Calculated properties

| formula | symmetry | method | theoretical density [g/cm³] | decomposition energy (negative if stable) [meV/atom] | cohesive energy per atom [eV/atom] |
|---|---|---|---|---|---|
| CdInAsTe | R3m | r2SCAN meta-GGA | 5.64 | 42 | 2.59 |
| YRbCs$_{2}$Cl$_{6}$ | No. 225 | r2SCAN meta-GGA | 2.91 | 28 | 3.86 |